First-principles data

Formula & Case & Functional & Remark & Result \\
\hline
amorphous In-Ga oxide (In:Ga = 1:5) & O atom (bonded to 2 In and 1 Ga; 2.88 Å from the defect) at an O vacancy with one H 2.8 Å away (charge -1; as H on metal; the missing O was bonded to 3 Ga; the metals nearest to the vacant site are Ga at 1.5 Å, Ga at 1.7 Å, Ga at 2.2 Å, Ga at 3.2 Å and Ga at 3.3 Å) & LAK on r2SCAN geometries & such values missed their lab check; a learned potential made the glass; metals trap two of the electrons, and in HSE06 such forms are almost never as stable as charge +1 & ¹⁷O quadrupolar coupling constant C_Q 5.75 MHz \\
amorphous In-Ga oxide (In:Ga = 2:1) & O atom (bonded to 3 In and 1 Ga; 3.02 Å from the defect) at interstitial H (charge -1; as a hydroxyl; nearest metals Ga at 2.4 Å, In at 2.5 Å, In at 2.7 Å, In at 2.9 Å and In at 3.0 Å) & DFT (r2SCAN) & such values missed their lab check; a learned potential made the glass; the structure isn't a minimum in HSE06; it may ionize in a larger cell; metals trap two of the electrons, and in HSE06 such forms are almost never as stable as charge +1 & ¹⁷O quadrupolar coupling constant C_Q 2.99 MHz; ηQ 0.62 \\
amorphous indium-zinc oxide (1:3 In:Zn) & O atom (bonded to 1 In and 3 Zn; 2.99 Å from the defect) at an O vacancy holding one H (charge -1; as H on metal; the missing O was bonded to 1 In and 3 Zn; nearest metals In at 1.7 Å, Zn at 1.9 Å, Zn at 2.0 Å, Zn at 2.2 Å and Zn at 3.1 Å) & DFT (r2SCAN) & such values missed their lab check; a learned potential made the glass; it may ionize in a larger cell; metals trap two of the electrons, and in HSE06 such forms are almost never as stable as charge +1 & ¹⁷O quadrupolar coupling constant C_Q -2.02 MHz; ηQ 0.65 \\
In-Ga-Zn oxide (amorphous, 4:1:1 metal atomic ratio) & O atom (bonded to 4 In at 2.15 to 2.28 Å), undefected host, quenched structure no. 7 & LAK on r2SCAN geometries & such values missed their lab check; a learned potential made the glass & ¹⁷O quadrupolar coupling constant C_Q -2.50 MHz \\
amorphous In₂O₃ & O atom (bonded to 4 In at 2.09 to 2.39 Å), undefected host, quenched structure no. 6 & r2SCAN with semicore states & such values missed their lab check; a learned potential made the glass & ¹⁷O quadrupolar coupling constant C_Q 2.58 MHz \\
amorphous In-Ga oxide (In:Ga = 3:1) & O atom (bonded to 3 In at 2.05 to 2.12 Å), defect-free, quenched sample 5 & r2SCAN with semicore states & such values missed their lab check; a learned potential made the glass & ¹⁷O quadrupolar coupling constant C_Q 4.53 MHz \\
amorphous In-Ga-Zn oxide (In:Ga:Zn = 2:3:1) & O atom (bonded to 2 In and 1 Ga; 2.55 Å from the defect) at an O vacancy (charge +2; the missing O was bonded to 2 In, 1 Ga and 1 Zn; nearest metals In at 2.3 Å, Zn at 2.3 Å, In at 2.9 Å, Ga at 2.9 Å and Ga at 3.4 Å) & HSE06 on r2SCAN geometries & such values missed their lab check; a learned potential made the glass & ¹⁷O quadrupolar coupling constant C_Q -3.22 MHz \\
amorphous indium-gallium oxide (1:2 In:Ga) & O atom (bonded to 1 In and 2 Ga; 2.66 Å from the defect) at an O vacancy holding one H (charge -1; as H on metal; the missing O was bonded to 3 Ga; nearest metals Ga at 1.6 Å, Ga at 2.1 Å, Ga at 2.9 Å, In at 3.1 Å and In at 3.4 Å) & DFT (r2SCAN) & such values missed their lab check; a learned potential made the glass; metals trap two of the electrons, and in HSE06 such forms are almost never as stable as charge +1; includes a lasting rearrangement of the glass & ¹⁷O quadrupolar coupling constant C_Q 4.50 MHz; ηQ 0.78 \\
amorphous indium-zinc oxide (5:1 In:Zn) & O atom (bonded to 4 In; 3.87 Å from the defect) at interstitial H (charge +1; as a hydroxyl; nearest metals Zn at 2.3 Å, In at 2.4 Å, In at 2.4 Å, In at 2.6 Å and In at 3.7 Å) & LAK on r2SCAN geometries & such values missed their lab check; a learned potential made the glass & ¹⁷O quadrupolar coupling constant C_Q -2.15 MHz \\
amorphous gallium-zinc oxide (2:1 Ga:Zn) & O atom (bonded to 3 Ga; 3.35 Å from the defect) at an O vacancy (charge +2; the missing O was bonded to 2 Ga and 1 Zn; nearest metals Zn at 2.4 Å, Ga at 2.5 Å, Ga at 2.8 Å, Ga at 2.9 Å and Zn at 3.3 Å) & HSE06 on r2SCAN geometries & such values missed their lab check; a learned potential made the glass & ¹⁷O quadrupolar coupling constant C_Q 5.52 MHz \\
amorphous In-Ga-Zn oxide (In:Ga:Zn = 3:1:1) & O atom (bonded to 2 In, 1 Ga and 1 Zn; to 1 In, 1 Ga and 1 Zn without the defect; 2.91 Å from the defect) at an O vacancy (charge 0; the missing O was bonded to 2 In and 2 Zn; nearest metals In at 1.6 Å, In at 1.8 Å, Zn at 2.3 Å, Zn at 2.5 Å and Zn at 3.2 Å) & LAK on r2SCAN geometries & such values missed their lab check; a learned potential made the glass; includes a lasting rearrangement of the glass & ¹⁷O quadrupolar coupling constant C_Q 3.87 MHz \\
In-Ga-Zn oxide (amorphous, 10:1:1 metal atomic ratio) & O atom (bonded to 3 In and 1 Zn; 3.32 Å from the defect) at an O vacancy holding one H (charge -1; as H on metal; the missing O was bonded to 4 In; nearest metals In at 2.0 Å, In at 2.4 Å, Zn at 2.6 Å, In at 2.8 Å and In at 2.8 Å) & DFT (r2SCAN) & such values missed their lab check; a learned potential made the glass; it may ionize in a larger cell; metals trap two of the electrons, and in HSE06 such forms are almost never as stable as charge +1; includes a lasting rearrangement of the glass & ¹⁷O quadrupolar coupling constant C_Q 0.94 MHz; ηQ 0.72 \\
amorphous gallium-zinc oxide (1:2 Ga:Zn) & O atom (bonded to 2 Ga and 1 Zn at 1.84 to 1.93 Å), undefected host, quenched structure no. 6 & r2SCAN with semicore states & such values missed their lab check; a learned potential made the glass & ¹⁷O quadrupolar coupling constant C_Q 5.78 MHz \\
amorphous In-Ga-Zn oxide (In:Ga:Zn = 3:2:1) & O atom (bonded to 2 Ga and 1 Zn; 2.95 Å from the defect) at interstitial H (charge +1; as a hydroxyl; nearest metals Ga at 2.5 Å, In at 2.6 Å, In at 2.7 Å, In at 2.8 Å and In at 2.8 Å) & DFT (r2SCAN) & such values missed their lab check; a learned potential made the glass & ¹⁷O quadrupolar coupling constant C_Q 5.09 MHz; ηQ 0.31 \\
amorphous indium-zinc oxide (1:2 In:Zn) & O atom (bonded to 3 In and 1 Zn at 1.99 to 2.32 Å), undefected host, quenched structure no. 5 & r2SCAN with semicore states & such values missed their lab check; a learned potential made the glass; the sign means little, as η is near 1 & ¹⁷O quadrupolar coupling constant C_Q -3.71 MHz \\
amorphous gallium-zinc oxide (1:1 Ga:Zn) & O atom (bonded to 1 Ga and 2 Zn at 1.82 to 2.01 Å), undefected host, quenched structure no. 6 & r2SCAN with semicore states & such values missed their lab check; a learned potential made the glass & ¹⁷O quadrupolar coupling constant C_Q 3.45 MHz \\
amorphous gallium-zinc oxide (5:1 Ga:Zn) & O atom (bonded to 2 Ga and 1 Zn; 1.61 Å from the defect) at interstitial H (charge -1; as a hydroxyl; nearest metals Ga at 2.4 Å, Ga at 2.5 Å, Ga at 2.5 Å, Ga at 2.6 Å and Zn at 2.6 Å) & LAK on r2SCAN geometries & such values missed their lab check; a learned potential made the glass; metals trap two of the electrons; includes a lasting rearrangement of the glass & ¹⁷O quadrupolar coupling constant C_Q 4.00 MHz \\
amorphous indium-zinc oxide (2:1 In:Zn) & O atom (bonded to 4 In; 3.02 Å from the defect) at an O vacancy holding one H (charge +1; as H on metal; the missing O was bonded to 4 In and 1 Zn; nearest metals Zn at 2.1 Å, In at 2.3 Å, In at 2.3 Å, In at 2.5 Å and In at 2.7 Å) & LAK on r2SCAN geometries & such values missed their lab check; a learned potential made the glass & ¹⁷O quadrupolar coupling constant C_Q 2.88 MHz \\
amorphous In-Ga-Zn oxide (In:Ga:Zn = 1:2:1) & O atom (bonded to 1 In and 2 Ga; 2.94 Å from the defect) at an O vacancy holding one H (charge -1; as H on metal; the missing O was bonded to 2 Ga and 1 Zn; nearest metals Ga at 1.4 Å, Ga at 2.1 Å, Zn at 2.6 Å, Ga at 2.9 Å and Ga at 3.1 Å) & DFT (r2SCAN) & such values missed their lab check; a learned potential made the glass; it may ionize in a larger cell; metals trap two of the electrons, and in HSE06 such forms are almost never as stable as charge +1 & ¹⁷O quadrupolar coupling constant C_Q 5.68 MHz; ηQ 0.84 \\
In-Ga-Zn oxide (amorphous, 2:1:2 metal atomic ratio) & O atom (bonded to 1 In and 2 Ga; 2.94 Å from the defect) at an O vacancy holding one H (charge +1; as H on metal; the missing O was bonded to 2 In and 1 Zn; nearest metals In at 2.0 Å, Zn at 2.1 Å, In at 2.1 Å, Zn at 2.9 Å and Ga at 3.6 Å) & HSE06 on r2SCAN geometries & such values missed their lab check; a learned potential made the glass & ¹⁷O quadrupolar coupling constant C_Q 5.10 MHz \\
amorphous In-Ga-Zn oxide (In:Ga:Zn = 2:1:3) & O atom (bonded to 2 In and 2 Zn; 2.98 Å from the defect) at an O vacancy holding one H (charge +1; as H on metal; the missing O was bonded to 4 In; nearest metals In at 2.1 Å, In at 2.2 Å, In at 2.4 Å, In at 2.7 Å and Zn at 3.0 Å) & DFT (r2SCAN) & such values missed their lab check; a learned potential made the glass & ¹⁷O quadrupolar coupling constant C_Q 2.89 MHz; ηQ 0.49 \\
In-Ga-Zn oxide (amorphous, 1:3:2 metal atomic ratio) & O atom (bonded to 1 In and 3 Zn; to 1 In and 2 Zn without the defect; 2.97 Å from the defect) at interstitial H (charge -1; as a hydroxyl; nearest metals Ga at 2.4 Å, Ga at 2.7 Å, Ga at 2.7 Å, In at 2.7 Å and In at 2.8 Å) & LAK on r2SCAN geometries & such values missed their lab check; a learned potential made the glass; metals trap two of the electrons, and in HSE06 such forms are almost never as stable as charge +1 & ¹⁷O quadrupolar coupling constant C_Q -2.41 MHz \\
In-Ga-Zn oxide (amorphous, 1:4:1 metal atomic ratio) & O atom (bonded to 1 In and 2 Ga; 3.05 Å from the defect) at an O vacancy (charge +2; the missing O was bonded to 1 In, 1 Ga and 1 Zn; nearest metals Zn at 2.2 Å, In at 2.4 Å, Ga at 2.7 Å, Ga at 3.2 Å and Ga at 3.8 Å) & HSE06 on r2SCAN geometries & such values missed their lab check; a learned potential made the glass & ¹⁷O quadrupolar coupling constant C_Q 5.22 MHz \\
amorphous indium-gallium oxide (1:1 In:Ga) & O atom (bonded to 1 In and 2 Ga at 1.85 to 2.18 Å), undefected host, quenched structure no. 7 & LAK on r2SCAN geometries & such values missed their lab check; a learned potential made the glass; the sign means little, as η is near 1 & ¹⁷O quadrupolar coupling constant C_Q 2.34 MHz \\